Computed values

optB88-vdW//rev-vdW-DF2 run on surface reaction Al(N(CH3)2)3(ads) → Al(N(CH3)2)2(ads) + N(CH3)2(ads) on Al3Sc(111) with mixed Al/Sc termination (remark: the same calculation in rev-vdW-DF2 missed its lab check) finished: activation barrier from the adsorbed reactant = 0.54 eV, energy of the transition state relative to the gas-phase reactant = -1.59 eV
r2SCAN+rVV10 run on free-standing (001) slab of tetragonal (P42/nmc) HfO2 with 8 cation layers, planes indexed using lattice constants 3.6, 3.6, 5.2 Å, after adsorption of 2 H2O on each face of the 25 Å² cell (remark: not checked against measurements; it may have no barrier to the lower form; only metastable) finished: spacing between cation layers 1 and 2 (counted from the surface, mean of both faces) = 2.548 Å, spacing between cation layers 2 and 3 (counted from the surface, mean of both faces) = 2.553 Å, spacing between cation layers 3 and 4 (counted from the surface, mean of both faces) = 2.564 Å, spacing between cation layers 4 and 5 (counted from the surface, mean of both faces) = 2.567 Å
r2SCAN+rVV10 run on HfO2 in the tetragonal P42/nmc phase with 6.25% cerium substitution on the cation sublattice, polar-phase (111) in-plane lattice, ε∥ = +1%, this phase in its lowest-energy epitaxial orientation, single quasirandom Hf30Ce2O64 supercell (remark: the tetragonal cell is distorted, and is tetragonal only on average; the atoms moved further after the cell was relaxed, which leaves some stress) finished: density = 10.216 g/cm³, effective polar phonon frequency = 204 cm-1
ωB97X-D3(BJ) run on gaseous Hf(MeCp), name: (methylcyclopentadienyl)hafnium finished: shortest Hf-C distance (center to ligand) = 2.421 Å, longest Hf-C distance (center to ligand) = 2.534 Å
DFT-PBEsol run on wz-AlN with a cation-site Gd concentration of 16.7%, (0001) film, equibiaxial strain -3%, one SQS realization, cell contents Al40Gd8N48 (remark: the same calculation in HSE06 missed its lab check; 4f levels left out) finished: calculated band gap (counting any defect levels) = 3.1 eV
rev-vdW-DF2//r2SCAN+rVV10 run on AlEt3 adsorbed on bare Si0.5Ge0.5(100), with buckled dimers (p(2×2)), coverage 0.82 per nm², reacted: split into AlC4H10 (on Ge) and C2H5 (on Si), 1 Al-C bond opened (remark: the same calculation in r2SCAN+rVV10 missed its lab check; one random arrangement of the alloy; counts from the monomer, though the vapour can be largely dimers; other products may be lower) finished: reactive adsorption energy from the gas (negative if exothermic) = -2.39 eV
rev-vdW-DF2//r2SCAN+rVV10 run on SiHCl3 on the 2×1 reconstructed Si(100) surface terminated by one H per dimer atom, associative (non-dissociative) adsorption at 0.85 nm⁻² (remark: not checked against measurements) finished: adsorption energy (negative if bound) = -0.30 eV
transition-state theory on r2SCAN+rVV10 run on clean Cu(111), reaction HfCp(NMe2)3 → C11H22HfN3* + H* (by C-H scission; HfCp(NMe2)3 = (cyclopentadienyl)tris(dimethylamido)hafnium) at a full inhibitor layer of benzotriazole (bound by benzotriazole → C6H4N3* + ½ H2; 4.7 per nm²), less one molecule per cell,, cell footprint 1.48 nm², gas pressure set to 10 Pa (remark: not checked against measurements; a product has no bond to the surface, and might desorb; the inhibitors move aside, over an unknown barrier; with estimated vibrations) finished: log10 of the reverse rate constant in s⁻¹ (250 °C) = -3.1
harmonic free energies on r2SCAN+rVV10//rev-vdW-DF2 run on atomic Cl adlayer on the Sc/Si-terminated ScSi(010) surface (c < a < b), periodic surface cell of 1.16 square nanometres (remark: not checked against measurements; rough, and ignores reactions; a lower bound, as no denser layer was counted) finished: equilibrium coverage (200 °C, under 10 Pa of Cl2) = 10.3 per nm², equilibrium coverage (300 °C, under 10 Pa of Cl2) = 10.3 per nm², equilibrium coverage (400 °C, under 10 Pa of Cl2) = 10.3 per nm²
HSE06 on r2SCAN geometries run on Si3N4, recoiling N atom, β-Si3N4 structure, off the threefold axes, bonded to 3 Si, 182-atom cell at 0 K, kicked about 3° off the line of one of its bonds, away from that neighbour, 54° from pointing at a bonded neighbour, 93° from the c axis, on a line that passes 0.2 Å from the N atom 4.2 Å ahead, one trajectory after a recoil of 20.6 eV (remark: not checked against measurements) finished: potential energy over the perfect crystal's (at the trajectory's highest frame) = 16.47 eV
HSE06 on r2SCAN+rVV10 geometries run on Ruddlesden-Popper Sr3Ti2O7, (001) film at +3% biaxial strain, space group Cmc21 (remark: not checked against measurements) finished: calculated band gap = 3.8 eV
r2SCAN ΔSCF run on amorphous InGaZnO_x (In/Ga/Zn molar ratio 4/2/3), Ga atom (neighbours O at 1.84, 1.86 and 1.88 Å; H at 1.72 and 1.91 Å; nearest metal In at 3.02 Å; 1.72 Å from the defect) at an O vacancy holding two H (charge 0; as two H on metals; the missing O was bonded to 2 In and 2 Ga; nearest metals Ga at 1.7 Å, Ga at 2.2 Å, In at 2.4 Å, In at 2.4 Å and Zn at 3.6 Å) (remark: not checked against measurements; a learned potential made the glass) finished: core-level Ga 2p binding-energy shift (relative to its element's mean in the defect-free film) = 0.17 eV
r2SCAN ΔSCF run on sapphire (aluminum oxide), H interstitial defect next to Al-site Ge, charge -2, atom: O with 3 Al at 1.80 to 1.91 Å and 1 Ge at 2.04 Å, 2.0 Å from the defect (remark: such values missed their lab check) finished: core-level O 1s binding-energy shift (relative to the perfect crystal) = -1.62 eV, initial-state part of the O 1s shift (relative to the perfect crystal) = -1.25 eV, final-state (screening) part of the O 1s shift (relative to the perfect crystal) = -0.37 eV
PBEsol on HSE06 geometries run on zinc(II) oxide (ZnO), O-site N next to Zn-site Cu, charge 0, spin 1, about C1 symmetry, nucleus: Zn with 1 N at 1.96 Å and 3 O at 1.97 to 2.00 Å, 3.16 Å from the atom with the most spin finished: quadrupole coupling eQVzz/h of ⁶⁷Zn = -9.76 MHz, net spin on the atom (in its Voronoi cell) = 0.030 electrons
DFT-r2SCAN run on amorphous In-Ga-Zn oxide (In:Ga:Zn = 1:3:6), Zn atom (bonded to 4 O; 3.61 Å from the defect) at an O vacancy (charge 0; the missing O was bonded to 1 Ga and 3 Zn; nearest metals Zn at 1.5 Å, Zn at 1.6 Å, Zn at 1.9 Å, Ga at 2.6 Å and Zn at 3.1 Å) (remark: not checked against measurements; a learned potential made the glass; includes a lasting rearrangement of the glass; with the core hole its sign may differ) finished: initial-state Zn 1s binding-energy shift (relative to its element's mean in the defect-free film) = 0.53 eV, initial-state Zn 1s binding-energy shift (relative to the same atom without the defect) = -0.06 eV
ωB97M-V/SMD//B3LYP-D4 run on hydrolysis of the Si–N bond in the silicon nitride cluster model Si(NHSiH3)(NH2)2-NHSiH3 by water in aqueous solution, associative pathway in pure water, 3 extra explicit H2O (remark: this method missed its lab check; ωB97M-V's Si-N barriers are far below those from measured etch rates) finished: gas-phase electronic part of the Gibbs energy barrier at 25 °C = 37.3 kJ/mol, continuum solvation part of the Gibbs energy barrier at 25 °C = -6.8 kJ/mol, zero-point part of the Gibbs energy barrier at 25 °C = 5.2 kJ/mol, thermal enthalpy part of the Gibbs energy barrier at 25 °C = -1.6 kJ/mol, entropic (-TΔS) part of the Gibbs energy barrier at 25 °C = 47.4 kJ/mol